{"formula": "the gas-phase ion-pair formation e⁻ + InMe3(CO) → InMe2(CO)⁺ + CH3⁻ + e⁻", "xc": "B2GP-PLYP-D3(BJ)//ωB97X-D3(BJ)", "remark": "not checked against measurements", "thermodynamic energy threshold E_thr at 0 K [eV]": 8.27}
{"formula": "gaseous ScCl3(SMe2)", "case": "name: trichloro(dimethyl sulfide)scandium", "xc": "binary-encounter-Bethe (BEB) theory on Hartree-Fock orbitals with an ωB97M-V threshold", "remark": "not checked against measurements; Hartree-Fock's electronic state may differ from DFT's", "total electron ionization cross section at 100 eV [Å²]": 20.2, "total electron ionization cross section at 200 eV [Å²]": 15.8, "total electron ionization cross section at 500 eV [Å²]": 9.11, "total electron ionization cross section at 1000 eV [Å²]": 5.49}